Simulation summary

Within DD-RSH-CAM, a Cu substitutional on Zr (Cu(Zr)) in ZrO2 [P42/nmc] (remark: this charge state isn't settled) is found to have a distance from the Cu atom to its nearest neighbour, O (charge -3) of 2.21 Å and a displacement of the Cu atom from the lattice site (charge -3) of 0.00 Å.
Within HSE06, Cu on Ti's site in anatase TiO2 [I41/amd] (remark: this charge state isn't settled) is found to have a distance from the Cu atom to its nearest neighbour, O (charge +3) of 1.77 Å, a displacement of the Cu atom from the lattice site (charge +3) of 0.95 Å, a distance from the Cu atom to its nearest neighbour, O (charge +2) of 1.78 Å, a displacement of the Cu atom from the lattice site (charge +2) of 0.44 Å, a distance from the Cu atom to its nearest neighbour, O (charge +1) of 1.92 Å and a displacement of the Cu atom from the lattice site (charge +1) of 0.54 Å.
A Cu substitutional on Hf (Cu(Hf)) in monoclinic HfO2 was studied in HSE06, where its distance from the Cu atom to its nearest neighbour, O (charge +3) equals 1.76 Å, its displacement of the Cu atom from the lattice site (charge +3) equals 0.90 Å, its distance from the Cu atom to its nearest neighbour, O (charge +2) equals 1.78 Å, its displacement of the Cu atom from the lattice site (charge +2) equals 0.72 Å, its distance from the Cu atom to its nearest neighbour, O (charge +1) equals 1.78 Å and its displacement of the Cu atom from the lattice site (charge +1) equals 0.67 Å.
Within HSE06, a Cu interstitial defect (Cu(i)) in bixbyite Y2O3 (remark: the guest may have taken a host atom's site; this charge state isn't settled) is found to have a distance from the Cu atom to its nearest neighbour, O (charge -2) of 2.06 Å.
Within DD-RSH-CAM, a Cu substitutional on Hf (Cu(Hf)) in HfZrO4 [P21] (chemically ordered alloy) is found to have a distance from the Cu atom to its nearest neighbour, O (charge +3) of 1.79 Å, a displacement of the Cu atom from the lattice site (charge +3) of 0.93 Å, a distance from the Cu atom to its nearest neighbour, O (charge +1) of 1.87 Å, a displacement of the Cu atom from the lattice site (charge +1) of 0.47 Å, a distance from the Cu atom to its nearest neighbour, O (charge -2) of 1.99 Å and a displacement of the Cu atom from the lattice site (charge -2) of 0.24 Å.
Within DD-RSH-CAM, interstitial Cu in Si2ON2 [Cmc21] (remark: this charge state isn't settled) is found to have a distance from the Cu atom to its nearest neighbour, O (charge -2) of 2.17 Å and a distance from the Cu atom to its nearest neighbour, Si (charge -3) of 2.32 Å.
A Cu substitutional on Ba (Cu(Ba)) in tetragonal perovskite BaTiO3 was studied in r2SCAN (remark: the perfect host is probably unstable at 0 K), where its distance from the Cu atom to its nearest neighbour, O (charge +1) equals 1.84 Å, its displacement of the Cu atom from the lattice site (charge +1) equals 1.49 Å, its distance from the Cu atom to its nearest neighbour, O (charge 0) equals 1.96 Å, its displacement of the Cu atom from the lattice site (charge 0) equals 1.37 Å, its distance from the Cu atom to its nearest neighbour, O (charge -1) equals 2.14 Å and its displacement of the Cu atom from the lattice site (charge -1) equals 1.08 Å.
Cu on Al's site in MgAl2O4 spinel [Fd-3m] was studied in DD-RSH-CAM, where its distance from the Cu atom to its nearest neighbour, O (charge +2) equals 1.86 Å, its displacement of the Cu atom from the lattice site (charge +2) equals 0.16 Å, its distance from the Cu atom to its nearest neighbour, O (charge +1) equals 1.86 Å, its displacement of the Cu atom from the lattice site (charge +1) equals 0.12 Å, its distance from the Cu atom to its nearest neighbour, O (charge 0) equals 1.95 Å and its displacement of the Cu atom from the lattice site (charge 0) equals 0.00 Å.